Simulation summary

According to r²SCAN, La5Ga (C2/m, No. 12) has a 46 component of the elastic stiffness tensor in Voigt notation of -3.3 GPa.
At the r²SCAN level, HfCuIn (P63mc) shows an interband ε_2 averaged over 800–2500 nm of 25.
According to r²SCAN, La8Au2C (C2/m, No. 12) has a B_0 of 27 GPa.
At the r²SCAN level, Ti2MoSn (P4/mmm, No. 123) shows an average atomic basin volume of titanium from Bader analysis of 11.2 Å³, an average atomic basin volume of molybdenum from Bader analysis of 22.1 Å³ and an average atomic basin volume of tin from Bader analysis of 23.7 Å³.
According to r2SCAN+rVV10, CeSeCl (P2_1/c, No. 14) has a m(Ce) of 1.00 μB.
At the r²SCAN level, MgBeSe2 (Cm) shows a n(Se 4p) per atom summed over filled states of 4.9 and a normalized first moment of the occupied Se 4p projected density of states about the VBM of -2.07 eV.
According to r²SCAN, La2ZnPdO6 (P2_1/c, No. 14) has a n(La 5d) per atom summed over filled states of 1.1, a normalized first moment of the occupied La 5d projected density of states about the VBM of -2.81 eV, a n(La 4f) per atom summed over filled states of 0.2, a normalized first moment of the occupied La 4f projected density of states about the VBM of -1.87 eV, a n(Zn 3d) per atom summed over filled states of 9.9 and a normalized first moment of the occupied Zn 3d projected density of states about the VBM of -4.86 eV.
At the r2SCAN+rVV10 level, Tl2AgBr3Cl (Amm2, No. 38) shows a theoretical E_g (direct) of 0.46 eV and a theoretical E_gap with SO coupling of 0.25 eV.